{"compound": "zinc-blende BP", "space_group": "F-43m", "system": "interstitial Mn", "method": "hybrid DFT (HSE06)", "shortest Mn–B separation, defect charge +2 [Å]": 2.06, "shortest Mn–B separation, defect charge +1 [Å]": 2.04, "shortest Mn–B separation, defect charge 0 [Å]": 2.01, "shortest Mn–B separation, defect charge -1 [Å]": 2.01}